Hf2Au (I4/mmm) by r2SCAN → net magnetic moment μ 0.0 Bohr magnetons per atom
IrOF4 (C2/c) by r2SCAN+rVV10 → net magnetic moment μ 0.0 Bohr magnetons per atom